Computed values

## RuO on Ru(0001) with 3.9 preadsorbed CO per nm², supercell area of 1.02 nm²
rev-vdW-DF2 results
shortest Ru_ads–Ru_surf distance: 2.35 angstrom
smallest bond length between O of the adsorbate and Ru of the surface: 1.99 angstrom
d(Ru–O) in the adsorbate: 1.98 angstrom